crystal, space group, system, functional, quadrupole coupling (Os) [mm/s], field gradient Vzz (Os) [×10²¹ V/m²], field gradient's asymmetry (Os)
K3OsN3, Cmcm, 189Os Mössbauer spectrum, r2SCAN meta-GGA, 45.46, 63.8, 0.17